First-principles data

BEEF-vdW on rev-vdW-DF2 geometries predicts that an ordered monolayer of the sulfonic acid C12H26O3S (R-SO3H → RSO3* + ½ H2, R = dodecyl) on adsorbate-free TiN(100) (4.48 molecules per nm², 2 per cell) (remark: this kind of calculation missed its lab check; such changes were mostly too negative) has a change in work function after coating (Δφ) of 0.88 eV.
transition-state theory on r2SCAN+rVV10 (no better than guessing on published processes) predicts that the initial uptake of MoCl5 with no inhibitor on bare Ir(111) versus amorphous SiO2 with 4.1 OH per nm² (precursor at 10 Pa) (remark: this method missed its lab check on sticking probabilities; first steps on ideal surfaces, not a film's selectivity; one patch of a glass that a learned potential made; the slab has a lower form; this approach missed its lab check on selectivity; uptake on Ir(111) may be too high; uptake on SiO2 may be too low) has a log10 of the Ir(111)/SiO2 uptake rate ratio at 250 °C of 1.0, a log10 of the Ir(111)/SiO2 uptake rate ratio at 400 °C of 1.8 and a log10 of the Ir(111)/SiO2 uptake rate ratio at 550 °C of 2.2.
r2SCAN+rVV10 gives a slab model of the orthorhombic Pca21 HfO2 (101) surface (free-standing, 8 cation layers) (polar axis c, with 1 × (F⁻ added on the positive face and O replaced by F on the negative face) per 36 Å² cell) (remark: not checked against measurements) a mean Bader charge of the cations in cation layer 7 from the face the polarization points toward of 2.66 e and a mean Bader charge of the cations in cation layer 8 from the face the polarization points toward of 2.62 e.
HSE06 (partly with r2SCAN force constants) + T-matrix and Boltzmann transport gives gold at an interstitial site in Si (silicon) (charge +1, no free-carrier scattering, 1e20 defects/cm³) (remark: the same calculation in r2SCAN missed its lab check on dopants that give free carriers; from a small supercell, whose images affect the defect strongly; rough, as an atom is too loosely held to be harmonic) a lattice thermal conductivity at 300 K with defect scattering from force-constant changes only (defect mass neglected) of 101 W m-1 K-1.
optB86b-vdW on r2SCAN geometries predicts that sodium replacing scandium in Al3Sc (scandium trialuminide) (No. 221) (rich limits set by the pure elements or spontaneous vacancies, ignoring other compounds) (remark: not checked against measurements) has a defect formation energy of dissolved Na, Al-rich chemical potentials, bulk Na reference of 0.56 eV and a defect formation energy of dissolved Na, Sc-rich chemical potentials, bulk Na reference of 2.48 eV.
r2SCAN+rVV10 predicts that the reaction NH2(surface) + HCl(g) → Cl(surface) + NH3(g) on AlN(0001), with NH2 on three in four of the top Al atoms and NH3 on the rest, after replacing 6.0 NH2 per nm² by Cl (1.00 nm² cell) (remark: not checked against measurements; a rebuilt layer, which a real surface needn't reach; the polar slab has an unscreened field) has a mean ΔE_rxn from zero up to this coverage of -0.88 eV and an average ΔE of reaction over the coverage range from 3.0 per nm² to the present coverage of -0.75 eV.
RPBE//r2SCAN+rVV10 predicts that rearranged clean β-Ga2O3(010) + 2.9 adsorbed HBr per nm² (1.37 nm² cell) has a shift of the vacuum level from the unmodified surface, relative to the potential deep in the slab of -0.04 eV.
r2SCAN-D4//ωB97X-D3(BJ) predicts that the gas-phase ion-pair formation e⁻ + Ru(PMe3) → Ru⁻ + PMe3⁺ + e⁻ (remark: not checked against measurements; an atom's spin-orbit lowering may be too small) has an E_th (thermochemical, 0 K) of 8.22 eV.
HSE predicts that lithium replacing magnesium in MgO (magnesium oxide) (remark: a further charge may be stable; not checked against measurements) has a highest thermodynamically stable charge state of 0.00 e and a lower end of the stable charge-state range of -1 e.
CCSD(T)//ωB97X-D3(BJ) gives gaseous Fe(CO)4 (name: tetracarbonyliron) (remark: not checked against measurements; a ground state's spin is unsure) a vertical IP of 8.18 eV.
CCSD(T)//ωB97X-D3(BJ) predicts that gaseous LuH3 (name: lutetium trihydride) (remark: not checked against measurements) has a vertical IP of 9.69 eV, an adiabatic ionisation potential (AIP) for forming the rearranged cation of 7.53 eV, an EA_v of 0.33 eV, an adiabatic electron affinity (AEA) of 0.86 eV and a VDE of the anion of 1.01 eV.
ωB97M-V/SMD//B3LYP-D4 with no outer waters predicts that the aqueous [Co(HO2)(H2O)5]²⁺ ion (octahedral, quintet, ligand bound by 1 O, protonated at O; ligand, in any protonation state: peroxide) (remark: a ligand is largely a radical, so the oxidation state is only formal) has an IAO-derived charge on the cobalt atom of 1.44 e, a partial charge of the coordinated HO2 group in the intrinsic atomic orbital basis of 0.00 e, a mean q_IAO per H₂O ligand of 0.11 e, a most positive H atomic charge (IAO) of 0.448 e and a Co spin population of 2.80.
ωB97M-V//ωB97X-D3(BJ) predicts that gaseous BaF2 (name: barium difluoride) has a Ba-centred 6s character of the orbital holding the additional electron in the structurally relaxed anion of 59 %, a fraction of the excess-electron orbital not spanned by the occupied free-atom shells at the anion equilibrium geometry of 40 % and an RMS orbital radius of the additional electron in the relaxed negative ion of 3.9 Å.
LDA gives B-doped tetragonal (P42/nmc) ZrO2 with B on 6.25% of cation sites and compensating vacancies on 1.56% of O sites (stress-free, one quasi-random Zr30B2O63 cell) (remark: the same calculation in r2SCAN+rVV10 missed its lab check; the tetragonal cell is distorted, and is tetragonal only on average) an average clamped static dielectric constant of 33.1, an ε_min^S (static, smallest principal value) of 27.4, an intermediate principal clamped static permittivity ε^S of 32.8 and a largest eigenvalue of the static dielectric tensor at fixed strain of 39.0.
HSE gives phosphorus replacing silicon in HfSiO4 (hafnium silicate) (No. 141) (charge 0, spin 1/2, about C2 symmetry, nucleus: O with 1 Si at 1.63 Å and 2 Hf at 2.12 to 2.26 Å, 3.31 Å from the atom with the most spin, mean of 2 alike) (remark: this charge is never the stable one) a principal component of A(¹⁷O) with the smallest absolute value of -5.68 MHz, an intermediate-magnitude principal value of the ¹⁷O hyperfine tensor of -5.80 MHz, an oxygen-17 hyperfine interaction tensor eigenvalue farthest from zero of -8.65 MHz and a core spin-polarisation contribution to A_iso(¹⁷O) of 0.43 MHz.
r2SCAN molecular dynamics predicts that one impact of a neutral 25 eV H atom on bare Cu(111) surface (incident along the normal, aimed at a point 0.1 Å from the highest Cu atom, on a line that passes 0.10 Å from Cu at the top and 1.36 Å from Cu 2.1 Å below the top, slab at 0 K) (remark: not checked against measurements; the pseudopotentials make the closest collision's repulsion too high; one trajectory, not a mean; leaves out the loss to the electrons, which may be larger) has a kinetic energy of the scattered H of 23.61 eV, a final-to-initial energy ratio of scattered H of 94.4 %, an outgoing angle of the reflected hydrogen atom with respect to the surface normal of 23 degrees and a scattering angle of reflected H relative to the incident direction of 157 degrees.